DFT results

| formula | space group | method | calculated minimum vertical gap between the valence and conduction bands [eV] | Z factor at the valence band edge | quasiparticle weight at the conduction band minimum | calculated Eg (with SOC) [eV] | calculated smallest same-k valence-to-conduction gap with SOC [eV] |
|---|---|---|---|---|---|---|---|
| Hg₃MgTe₄ | P-43m, no. 215 | GW (G0W0 from r2SCAN) | 0.80 | 0.73 | 0.75 | 0.56 | 0.56 |